When rhombohedral As2S2Se (space group R3m) is calculated with r2SCAN+D3(BJ), the formation energy is -0.12 eV per atom.
When tetragonal Pt4Sc2Mg2B (space group I4/mmm) is calculated with r²SCAN, the formation energy is -0.84 eV per atom.
When monoclinic NbCa2O3 (space group C2/m) is calculated with r²SCAN, the formation energy is -2.62 eV per atom.
When tetragonal ordered TiIn0.5Ga0.5 (space group P4/mmm) is calculated with PET-OMat-S (machine-learned potential), the formation energy is -0.32 eV per atom.
When monoclinic AlIn3N2SbP (space group Cm) is calculated with DFT-LDA, the formation energy is -0.11 eV per atom.
We ran rMS-RPBEl on tetragonal PtZrY (space group P4/nmm) and found that its formation energy is -0.87 eV per atom.
We ran PET-OMAD-S (machine-learned potential) on cubic InHf3 (space group Pm-3n) and found that its formation energy is -0.12 eV per atom.
We ran PET-OMAD-S (machine-learned potential) on orthorhombic GaZr3 (space group Pmmn) and found that its formation energy is -0.32 eV per atom.
We ran r²SCAN on tetragonal IrLaYSr2 (space group P4/mmm) and found that its formation energy is -0.05 eV per atom.
When BaAl2GaSi (space group I4mm) is calculated with GGA-PBEsol, the formation energy is -0.36 eV per atom.
We ran r²SCAN on tetragonal ordered In0.4Ga0.6N (space group I-4m2) and found that its formation energy is -0.37 eV per atom.
We ran rSCAN on TaRu4CN4 (space group P3m1) (remark: doubtful: it includes the strain energy of another functional's geometry) and found that its formation energy is 0.28 eV per atom.
When hexagonal GaBaGe (space group P-6m2) is calculated with OFR2, the formation energy is -0.62 eV per atom.
We ran HSE on rhombohedral Mg4SSe2Te (space group R3m) and found that its formation energy is -1.33 eV per atom.
We ran PET-MAD-S 1.6 (machine-learned potential) on Tl2ZrBr5I (space group I4mm) and found that its formation energy is -1.44 eV per atom.
When orthorhombic Al3GaP3N (space group Amm2) is calculated with HSE, the formation energy is -0.58 eV per atom.
When orthorhombic TlHBr (space group Immm) is calculated with HSE (remark: doubtful: it includes the strain energy of another functional's geometry), the formation energy is -0.62 eV per atom.
We ran MS2 on cubic V4MoSc (space group F-43m) (remark: doubtful: it includes the strain energy of another functional's geometry) and found that its formation energy is 0.15 eV per atom.
We ran WC on tetragonal AgLa2Ba (space group P4mm) and found that its formation energy is -0.08 eV per atom.
We ran r²SCAN on monoclinic Ga2In2S3Te (space group Cm) (remark: doubtful: it includes the strain energy of another functional's geometry) and found that its formation energy is -0.64 eV per atom.
When tetragonal HgNa2SiS4 (space group I-42m) is calculated with DFT-LDA, the formation energy is -0.85 eV per atom.
We ran GGA-PBEsol on TiNi2Cu (space group I-4m2) and found that its formation energy is -0.37 eV per atom.
We ran r²SCAN on cubic ZnTl2MgF6 (space group Fm-3m) and found that its formation energy is -2.71 eV per atom.
When rhombohedral Cd2YPO6 (space group R-3) is calculated with r²SCAN, the formation energy is -2.19 eV per atom.